* O7 P4 Se1(01-1) surface (P-1, triclinic): r²SCAN+D4 surface energy σ 0.1 J m-2